We ran r2SCAN on Bi4O4TeS [Cmmm] and found that its heat of formation is -0.98 eV/atom.